DFT results

| crystal | symmetry | case | method | result |
|---|---|---|---|---|
| Lu₂S₂Te | P-3m1, no. 164 | - | PET-OMat-S (machine-learned potential) | elastic constant C44 36.56 GPa; Poisson's ratio (Hill average) 0.352; longitudinal speed of sound in a polycrystal 3.673 km/s; transverse speed of sound in a polycrystal 1.755 km/s; elastic Debye temperature 200.1 K |
| BeZn₂Te₃ (beryllium zinc telluride) | P3m1, no. 156 | under 1 GPa pressure | r²SCAN | static dielectric constant 9.6 |
| IrPt2Zn | P4/mmm | - | HSE | volume 14.4 Å³ per atom |
| AlNbO₄ (aluminum niobium oxide) | Cmmm, no. 65 | - | GGA-PBEsol | bulk modulus 221 GPa |